crystal	space group	method	remark	result	expt.
CuCd2I5	P21/m, No. 11	r²SCAN+rVV10	or more	hole mass in the heaviest direction 50 mₑ	-
KNbS2	P63/mmc, No. 194	r²SCAN	-	hole mass in the heaviest direction 0.67 mₑ; holes' distance to the next band at their edge 0.75 eV; electrons' least distance to the next band, among the states near their edge 0.00 eV; holes' least distance to the next band, among the states near their edge 0.52 eV; distance from the electrons' edge to the other spin's 0.00 eV; distance from the holes' edge to the other spin's 0.00 eV	-
CaFeO2	P-4m2, No. 115	r²SCAN+rVV10	-	hole mass in the heaviest direction 2.26 mₑ; holes' distance to the next band at their edge 0.74 eV; electrons' least distance to the next band, among the states near their edge 0.83 eV; holes' least distance to the next band, among the states near their edge 0.06 eV	-
NbNBr2	Imm2, No. 44	r²SCAN+rVV10	-	hole mass in the heaviest direction 15.07 mₑ; holes' distance to the next band at their edge 1.40 eV; electrons' least distance to the next band, among the states near their edge 2.41 eV; holes' least distance to the next band, among the states near their edge 1.16 eV; electron mass in the lightest direction within the layers 0.43 mₑ; ratio of the heaviest to the lightest electron mass within the layers 10.1	-
CaMnZnP2	P21/m, No. 11	r²SCAN	-	hole mass in the heaviest direction 1.78 mₑ; holes' distance to the next band at their edge 0.13 eV; electrons' least distance to the next band, among the states near their edge 0.00 eV; holes' least distance to the next band, among the states near their edge 0.05 eV	-
ordered Ba0.5Sr0.5Cu2O2	I-4m2, No. 119	r²SCAN	-	hole mass in the heaviest direction 8.43 mₑ; holes' distance to the next band at their edge 0.09 eV; electrons' least distance to the next band, among the states near their edge 0.23 eV; holes' least distance to the next band, among the states near their edge 0.00 eV	-
lead(II) selenide (PbSe)	Cmcm, No. 63	r²SCAN+rVV10	-	hole mass in the heaviest direction 2.63 mₑ; holes' distance to the next band at their edge 0.79 eV; electrons' least distance to the next band, among the states near their edge 0.42 eV; holes' least distance to the next band, among the states near their edge 0.12 eV	PbSe (Fm-3m): hole mass = 0.34 m_e (300 K)
CsGeIBr2	P212121, No. 19	r²SCAN+rVV10	-	hole mass in the heaviest direction 2.32 mₑ; holes' distance to the next band at their edge 0.15 eV; electrons' least distance to the next band, among the states near their edge 0.00 eV; holes' least distance to the next band, among the states near their edge 0.00 eV; distance from the electrons' edge to the other spin's 0.00 eV; distance from the holes' edge to the other spin's 0.00 eV	-
BiSbOS2	P4/nmm, No. 129	r²SCAN+rVV10	-	hole mass in the heaviest direction 4.74 mₑ; holes' distance to the next band at their edge 0.21 eV; electrons' least distance to the next band, among the states near their edge 0.00 eV; holes' least distance to the next band, among the states near their edge 0.00 eV; mean hole mass within the layers 0.04 mₑ	-
LiYPdSn	F-43m, No. 216	r²SCAN+rVV10	-	hole mass in the heaviest direction 0.26 mₑ; holes' distance to the next band at their edge 0.95 eV; electrons' least distance to the next band, among the states near their edge 1.91 eV; holes' least distance to the next band, among the states near their edge 0.33 eV; complexity factor of the electrons 15.7	-
Ge2SeBr2	Pmn21, No. 31	r²SCAN+rVV10	or more	hole mass in the heaviest direction 50 mₑ	-
CaHgO2	R-3m	r²SCAN	-	hole mass in the heaviest direction 2.39 mₑ; holes' distance to the next band at their edge 0.00 eV; electrons' least distance to the next band, among the states near their edge 3.66 eV; holes' least distance to the next band, among the states near their edge 0.00 eV; distance from the electrons' edge to the other spin's 0.00 eV; distance from the holes' edge to the other spin's 0.00 eV	-
β-tin(II) sulfide	-	r²SCAN	-	hole mass in the heaviest direction 0.53 mₑ; holes' distance to the next band at their edge 1.71 eV; electrons' least distance to the next band, among the states near their edge 2.67 eV; holes' least distance to the next band, among the states near their edge 1.41 eV; hole mass in the lightest direction within the layers in r2SCAN 0.05 mₑ; ratio of the heaviest to the lightest hole mass within the layers in r2SCAN 3.0	SnS (orthorhombic, Pnma): hole mass = 0.95 m_e (density-of-states)
CsNaSn2O3	R32, No. 155	r²SCAN+rVV10	-	hole mass in the heaviest direction 0.66 mₑ; holes' distance to the next band at their edge 2.41 eV; electrons' least distance to the next band, among the states near their edge 0.27 eV; holes' least distance to the next band, among the states near their edge 2.30 eV	-
zinc phosphorus trisulfide (Zn2P2S6)	C2/m, No. 12	r²SCAN+rVV10	-	hole mass in the heaviest direction 5.71 mₑ; holes' distance to the next band at their edge 0.74 eV; electrons' least distance to the next band, among the states near their edge 1.14 eV; holes' least distance to the next band, among the states near their edge 0.40 eV; mean hole mass within the layers 0.53 mₑ	-
LaAcO2Te	I4mm, No. 107	r²SCAN	-	hole mass in the heaviest direction 2.61 mₑ; holes' distance to the next band at their edge 1.00 eV; electrons' least distance to the next band, among the states near their edge 0.24 eV; holes' least distance to the next band, among the states near their edge 0.00 eV; distance from the electrons' edge to the other spin's 0.00 eV; distance from the holes' edge to the other spin's 0.00 eV	-
Zn2ZrO4	R-3m, No. 166	r²SCAN+rVV10	-	hole mass in the heaviest direction 15.28 mₑ; holes' distance to the next band at their edge 0.00 eV; electrons' least distance to the next band, among the states near their edge 0.18 eV; holes' least distance to the next band, among the states near their edge 0.00 eV	-
magnesium orthogermanate (Mg2GeO4)	Imma, No. 74	r²SCAN	-	hole mass in the heaviest direction 12.58 mₑ; holes' distance to the next band at their edge 0.22 eV; electrons' least distance to the next band, among the states near their edge 1.59 eV; holes' least distance to the next band, among the states near their edge 0.06 eV	-
RbLiSn2O3	R-3c, No. 167	r²SCAN+rVV10	-	hole mass in the heaviest direction 0.93 mₑ; holes' distance to the next band at their edge 1.19 eV; electrons' least distance to the next band, among the states near their edge 0.00 eV; holes' least distance to the next band, among the states near their edge 0.76 eV	-
Cu2Ge4SiSe7	Imm2, No. 44	r²SCAN	-	hole mass in the heaviest direction 0.51 mₑ; holes' distance to the next band at their edge 0.56 eV; electrons' least distance to the next band, among the states near their edge 0.70 eV; holes' least distance to the next band, among the states near their edge 0.26 eV; distance from the electrons' edge to the other spin's 0.00 eV; distance from the holes' edge to the other spin's 0.00 eV	-
InAsO4	I-4	r²SCAN	-	hole mass in the heaviest direction 14.19 mₑ; holes' distance to the next band at their edge 0.27 eV; least vertical distance from the electrons' band to the next, near its edge 4.91 eV; holes' least distance to the next band, among the states near their edge 0.00 eV	-
AlSiP3	Pnma	r²SCAN	-	hole mass in the heaviest direction 4.49 mₑ; holes' distance to the next band at their edge 0.02 eV; electrons' least distance to the next band, among the states near their edge 0.00 eV; holes' least distance to the next band, among the states near their edge 0.00 eV; distance from the electrons' edge to the other spin's 0.00 eV; distance from the holes' edge to the other spin's 0.00 eV	-
Ag2PtBr6	R-3	r²SCAN+rVV10	-	hole mass in the heaviest direction 5.33 mₑ; holes' distance to the next band at their edge 0.02 eV; electrons' least distance to the next band, among the states near their edge 0.18 eV; holes' least distance to the next band, among the states near their edge 0.00 eV; greatest mass of either carrier in any direction 5.33 mₑ; greater of the two carriers' density-of-states masses 7.95 mₑ	-
NbHSe2	R3m	r²SCAN+rVV10	-	hole mass in the heaviest direction 1.46 mₑ; holes' distance to the next band at their edge 0.78 eV; electrons' least distance to the next band, among the states near their edge 0.78 eV; holes' least distance to the next band, among the states near their edge 0.69 eV; distance from the electrons' edge to the other spin's 0.00 eV; distance from the holes' edge to the other spin's 0.00 eV	-
ZnAlSbSe	Pmn21	r²SCAN+rVV10	-	hole mass in the heaviest direction 9.20 mₑ; density-of-states mass of the holes 0.81 mₑ; holes' distance to the next band at their edge 1.09 eV; holes' least distance to the next band, among the states near their edge 0.51 eV; mean mass of the heavier carrier 0.32 mₑ	-
NbSe2S2	P-1, No. 2	r²SCAN+rVV10	-	hole mass in the heaviest direction 5.52 mₑ; holes' distance to the next band at their edge 1.56 eV; electrons' least distance to the next band, among the states near their edge 0.58 eV; holes' least distance to the next band, among the states near their edge 1.20 eV; distance from the electrons' edge to the other spin's 0.00 eV; distance from the holes' edge to the other spin's 0.00 eV	-
HfS2I2	C2/m, No. 12	r²SCAN+rVV10	-	hole mass in the heaviest direction 6.75 mₑ; holes' distance to the next band at their edge 0.21 eV; electrons' least distance to the next band, among the states near their edge 0.74 eV; holes' least distance to the next band, among the states near their edge 0.07 eV; mean electron mass within the layers 1.83 mₑ	-
double perovskite Pb2MgTeO6	R-3, No. 148	r²SCAN	-	hole mass in the heaviest direction 1.91 mₑ; holes' distance to the next band at their edge 0.54 eV; electrons' least distance to the next band, among the states near their edge 3.62 eV; holes' least distance to the next band, among the states near their edge 0.22 eV; distance from the electrons' edge to the other spin's 0.00 eV; distance from the holes' edge to the other spin's 0.00 eV	-
Cu3GaTe2I2	P-4m2, No. 115	r²SCAN+rVV10	-	hole mass in the heaviest direction 0.72 mₑ; holes' distance to the next band at their edge 0.00 eV; electrons' least distance to the next band, among the states near their edge 0.94 eV; holes' least distance to the next band, among the states near their edge 0.00 eV	-
cadmium diphosphide (CdP2)	I4122, No. 98	r²SCAN+rVV10	-	hole mass in the heaviest direction 0.74 mₑ; holes' distance to the next band at their edge 0.98 eV; electrons' least distance to the next band, among the states near their edge 1.73 eV; holes' least distance to the next band, among the states near their edge 0.65 eV; distance from the electrons' edge to the other spin's 0.00 eV; distance from the holes' edge to the other spin's 0.00 eV	-
PbIn2S4	Fd-3m	r²SCAN+rVV10	-	hole mass in the heaviest direction 0.76 mₑ; holes' distance to the next band at their edge 0.20 eV; electrons' least distance to the next band, among the states near their edge 0.00 eV; holes' least distance to the next band, among the states near their edge 0.00 eV; mean mass of the heavier carrier 0.76 mₑ	-
YInSe2	R-3m, No. 166	r²SCAN+rVV10	-	hole mass in the heaviest direction 0.38 mₑ; holes' distance to the next band at their edge 1.70 eV; electrons' least distance to the next band, among the states near their edge 0.04 eV; holes' least distance to the next band, among the states near their edge 1.61 eV	-